Si3N4/Al0.25Ga0.75N stack with interfaces on the polar Al0.25Ga0.75N faces, N atom (bonded to 1 H at 1.05 Å, 1 N at 1.52 Å and 2 Si at 1.92 to 1.96 Å; 1.5 Å from the defect's centre; 2.2 Å into the amorphous Si3N4 from the interface at the metal face (0001) of Al0.25Ga0.75N) at an N dangling bond (backed by two Si and one Ga) (charge +1; 1.4 Å into the amorphous Si3N4 from the interface at the metal face (0001) of Al0.25Ga0.75N) in a stack by r2SCAN ΔSCF on HSE06 geometries (remark: atoms' shifts narrowly missed their lab check; one small model of the interface; includes this model's interface dipole) => shift in the nitrogen 1s core-electron binding energy from its mean inside the pristine Al0.25Ga0.75N 3.67 eV
hydroxylated monoclinic ZrO2 (-111) facet with 4.5 μ-OH groups per nm², N atom (bonded to 2 C and Hf; one of 2 alike) of intact adsorbed Hf(NMe2)4, adsorbed at an areal density of 0.75/nm² by PBEsol ΔSCF on r2SCAN+rVV10 geometries (remark: not checked against measurements; a bond of the surface opens) => N 1s XPS peak shift in binding energy, with N bonded to 2 C and one Hf in vapor-phase Hf(NMe2)4 set to zero -0.74 eV
AlN, Y-vacancy pair (Y_Al–V_Al), charge -3, atom: N with 3 Al at 1.77 to 2.13 Å and 1 Y at 2.08 Å, 2.1 Å from the defect by HSE06 ΔSCF on r2SCAN geometries (remark: such values missed their lab check) => N 1s binding energy shift with respect to the pristine bulk -2.99 eV
coherently strained Al0.25Ga0.75N on GaN(0001), N atom (bonded to 4 Ga at 1.93 to 1.97 Å; 3.2 Å from the defect's centre; 6.1 Å into the GaN from the interface at the N face (000-1) of GaN) at an N vacancy (charge +1; 6.2 Å into the GaN from the interface at the N face (000-1) of GaN) in a stack by r2SCAN ΔSCF on HSE06 geometries (remark: atoms' shifts narrowly missed their lab check; one small model of the interface; the alloy is an ordered stand-in) => shift in the nitrogen 1s core-electron binding energy from its mean inside the pristine GaN 0.38 eV
SiO2 on Si3N4 (model 2), N atom (bonded to 3 Si at 1.73 to 1.77 Å; 3.2 Å from the defect's centre; 5.2 Å into the amorphous Si3N4 from the other interface) at a Si dangling bond (backed by three N) (charge -1; 5.4 Å into the amorphous Si3N4 from the interface) in a stack by HSE06 ΔSCF (remark: atoms' shifts narrowly missed their lab check; one small model of the interface; the defect has rebonded away from its first site) => EB − ⟨EB⟩ for N 1s (average taken inside the amorphous Si3N4 without the defect) 0.17 eV
hydroxylated m-HfO2(-111) with terminal and bridging OH coverages of 2.3 and 2.3 nm⁻², N atom (in C12H29N3Ta; bonded to 2 C and Ta, and to Hf of the surface) of the adsorbed product of the step O-H* + Ta(NtBu)(NEt2)3 → O-Ta(NtBu)(NEt2)2* + HNEt2, adsorbed at an areal density of 0.76/nm² by HSE06 ΔSCF on r2SCAN+rVV10 geometries (remark: not checked against measurements; the product may have lower forms) => N 1s core-electron binding-energy shift compared with N bonded to 2 C and Ta in isolated gas-phase Ta(NtBu)(NEt2)3 0.21 eV
Si3N4 on the polar faces of GaN, N atom (bonded to 1 H at 1.02 Å and 2 Si at 1.75 to 1.89 Å; 3.5 Å from the defect's centre; 1.9 Å into the amorphous Si3N4 from the interface at the N face (000-1) of GaN) at an N vacancy (charge -1; 5.3 Å into the amorphous Si3N4 from the interface at the N face (000-1) of GaN) in a stack by HSE06 ΔSCF (remark: atoms' shifts narrowly missed their lab check; one small model of the interface; includes this model's interface dipole) => shift in the nitrogen 1s core-electron binding energy from its mean inside the pristine GaN -0.18 eV
zinc-blende ZnS(110) with one H2S per outermost Zn, two thirds intact and one third as SH + H, N atom (in NH4, which has no bond to the surface; bonded to 4 H; donating 3 H bonds to S) of reacted NH3 (turned into NH4 (with H from the slab, with no bond to the surface)), adsorbed at an areal density of 0.82/nm² by PBEsol ΔSCF on r2SCAN+rVV10 geometries (remark: not checked against measurements; the surface is metastable, as it has a lower form; other products may be lower) => N 1s XPS peak shift in binding energy, referenced to N with 3 bonded H neighbours in NH3 vapour 1.35 eV
ZnSe, In-N pair (In_Zn–N_Se), charge 0, atom: N with 3 Zn at 1.99 Å and 1 In at 2.12 Å, part of the defect by PBEsol ΔSCF on r2SCAN geometries (remark: such values missed their lab check) => N 1s BE shift referenced to the nitrogen-on-selenium defect with charge -1 0.59 eV
β-Si3N4, B-Hf pair (B_Si–Hf_Si), charge -1, atom: N with 1 B at 1.52 Å, 1 Si at 1.67 Å and 1 Hf at 1.97 Å, 1.5 Å from the defect by r2SCAN ΔSCF (remark: such values missed their lab check) => N 1s XPS chemical shift vs. the equivalent site in the defect-free crystal -1.74 eV, N 1s core-level shift with respect to the site-averaged pristine bulk value -2.04 eV, N 1s initial-state CLS vs. the equivalent site in defect-free bulk -1.50 eV, core-hole screening component of the nitrogen 1s XPS chemical shift vs. the same crystallographic site in the defect-free crystal -0.24 eV
α-cristobalite SiO2(101) with 4.9 single silanols per nm², N atom (in C9H17N2Zr; bonded to 2 C and Zr; accepting an H bond from O; one of 2 alike) of the adsorbed product of the step O-H* + ZrCp(NMe2)3 → O-Zr(C5H5)(NMe2)2* + HNMe2, coverage 0.61 per nm² by PBEsol ΔSCF on r2SCAN+rVV10 geometries (remark: not checked against measurements; the product may have lower forms) => ΔEB N 1s relative to ZrCp(NMe2)3 in the gas phase, N with 2 C and Zr neighbours, averaged over 3 atoms 0.65 eV
bare Ge(100), with buckled dimers (p(2×2)), N atom (in C8H24N4Ta; bonded to 2 C and Ta; N-C 1.45 to 1.46 Å, N-Ta 2.04 Å) of the adsorbed product of the step Ta(NMe2)5 → Ta(NMe2)4* + NMe2*, coverage 0.78 per nm² by r2SCAN ΔSCF on r2SCAN+rVV10 geometries (remark: not checked against measurements; the product may have lower forms) => N 1s core-level shift vs. N bonded to 2 C and Ta in gas-phase Ta(NMe2)5, averaged over 5 such atoms 0.40 eV, initial-state N 1s chemical shift relative to N bonded to 2 C and Ta in gaseous PDMAT, averaged over 5 such sites 1.89 eV, ΔEFS, final-state part of the N 1s CLS referenced to N bound to 2 C and Ta in gaseous Ta(N(CH3)2)5, mean of 5 such atoms -1.49 eV
wurtzite GaN (P63mc), Ir on Ga's site, charge +2, atom: N with 1 Ir at 1.93 Å and 3 Ga at 2.02 Å, 1.9 Å from the defect by PBEsol ΔSCF on r2SCAN geometries (remark: such values missed their lab check; less sure, as charge may have moved towards the hole) => N 1s binding energy shift with respect to the pristine bulk 1.64 eV
pristine Au(111), N atom (in C2H6N; bonded to 2 C, and to 2 Au of the surface) of the adsorbed product of the step SiMe3(NMe2) → SiMe3* + NMe2*, adsorbed at an areal density of 0.86/nm² by PBEsol ΔSCF on r2SCAN+rVV10 geometries (remark: not checked against measurements; the real surface's full reconstruction is left out; the product may have lower forms) => core-level N 1s binding-energy shift (relative to N bonded to 2 C and Si in gaseous SiMe3(NMe2), after adding the adsorbate-free surface's work function) -0.96 eV
bare C54-TiSi2(001), N atom (bonded to 2 C and Si; one of 3 alike) of intact adsorbed SiH(NMe2)3, coverage 0.64 per nm² by PBEsol ΔSCF on r2SCAN+rVV10 geometries (remark: not checked against measurements; the thin slab distorts; the surface is metastable, as it has a lower form; the hole is probably overscreened in this small cell) => ΔBE(N 1s) vs. N bonded to 2 C and Si in SiH(NMe2)3(g) (adsorbate-free surface work function added) -0.59 eV
bare TiN(100) surface, N atom (bonded to 2 H and C, and to Ti of the surface) of intact adsorbed MeNH2, adsorbed at an areal density of 0.86/nm² by RPBE ΔSCF on r2SCAN+rVV10 geometries (remark: not checked against measurements) => core-level N 1s binding-energy shift (relative to N bonded to 2 H and C in gaseous MeNH2, after adding the adsorbate-free surface's work function) -1.63 eV
GaAs, N-Zn pair (N_As–Zn_Ga), charge -1, atom: N with 3 Ga at 2.02 Å and 1 Zn at 2.12 Å, part of the defect by r2SCAN ΔSCF (remark: such values missed their lab check; one k-point can split like atoms by about 0.3 eV) => N 1s BE shift referenced to the nitrogen-on-arsenic defect with charge 0 -0.51 eV, initial-state term of ΔEB(N 1s) (reference: N on the As site, defect charge 0) -0.60 eV, final-state component of the N 1s CLS (vs. N_As with q = 0) 0.09 eV
bare MgO(100) surface, N atom (bonded to 2 C and W, and to Mg of the surface; one of 2 alike) of intact adsorbed W(NtBu)2(NMe2)2, adsorbed at an areal density of 0.57/nm² by HSE06 ΔSCF on r2SCAN+rVV10 geometries (remark: not checked against measurements) => core-level N 1s binding-energy shift relative to N bonded to 2 C and W in gaseous W(NtBu)2(NMe2)2 -0.95 eV
clean anatase TiO2(101), N atom (in C4H12HfN2; bonded to 2 C and Hf) of the adsorbed product of the step Hf(NMe2)3* → Hf(NMe2)2* + NMe2* (earlier: Hf(NMe2)4 dissociates at its bond to NMe2), adsorbed at an areal density of 0.86/nm² by HSE06 ΔSCF on r2SCAN+rVV10 geometries (remark: not checked against measurements; the product may have lower forms) => N 1s XPS peak shift in binding energy, with N bonded to 2 C and one Hf in vapor-phase Hf(NMe2)4 set to zero -0.02 eV
h-BN (P63/mmc), B on N's site next to Mg on B's site, at the measured lattice, charge +1, atom: N with 3 B at 1.47 to 1.48 Å and 1 Mg at 2.26 Å, 2.3 Å from the defect by HSE06 ΔSCF on r2SCAN geometries (remark: such values missed their lab check) => N 1s binding energy shift with respect to the pristine bulk 1.64 eV
(100)-oriented Si0.5Ge0.5 in the 2×1 dimer reconstruction with one chemisorbed H at every dimer atom, N atom (in C6H18AlN3; bonded to 2 C and Al; one of 2 alike) of reacted Al(NMe2)3 (inserted into a surface Ge-Si bond), adsorbed at an areal density of 0.82/nm² by PBEsol ΔSCF on r2SCAN+rVV10 geometries (remark: not checked against measurements; one random arrangement of the alloy; other products may be lower) => Eb(N 1s) − Eb(1s of N bonded to 2 C and Al in gaseous Al(NMe2)3) -1.36 eV
bare InP(110) surface, N atom (in C6H18N3Sn; bonded to 2 C and Sn, and to In of the surface; one of 2 alike) of reacted Sn(NMe2)4 (split into C6H18N3Sn (on In) and C2H6N (on P)), adsorbed at an areal density of 0.68/nm² by PBEsol ΔSCF on r2SCAN+rVV10 geometries (remark: not checked against measurements; other products may be lower) => N 1s core-level shift relative to N bonded to 2 C and Sn in gas-phase Sn(NMe2)4 -0.42 eV
amorphous Al2O3 with 7.2 OH per nm², N atom (bonded to 2 C and Zr, and to Al of the surface) of intact adsorbed ZrCp(NMe2)3, coverage 0.45 per nm² by r2SCAN ΔSCF on r2SCAN+rVV10 geometries (remark: not checked against measurements; one small patch, and a learned potential made the glass; the surface is metastable, as it has a lower form; at best metastable, as a reacted form is lower; a bond of the surface opens) => ΔEB N 1s relative to ZrCp(NMe2)3 in the gas phase, N with 2 C and Zr neighbours, averaged over 3 atoms 0.78 eV, initial-state part of the N 1s shift (relative to N bonded to 2 C and Zr in gaseous ZrCp(NMe2)3, a mean over 3 such atoms) 1.31 eV, final-state (screening) part of the N 1s shift (relative to N bonded to 2 C and Zr in gaseous ZrCp(NMe2)3, a mean over 3 such atoms) -0.53 eV
SiO2 on GaN(1-100), N atom (bonded to 4 Ga at 1.95 to 1.97 Å; 3.2 Å from the defect's centre; 3.5 Å into the GaN from the interface) at an N vacancy (charge 0; spin moment 1 μB; 4.4 Å into the GaN from the interface) in a stack by r2SCAN ΔSCF on HSE06 geometries (remark: atoms' shifts narrowly missed their lab check; one small model of the interface; the mean of any spin-split line) => shift in the nitrogen 1s core-electron binding energy from its mean inside the pristine GaN -0.10 eV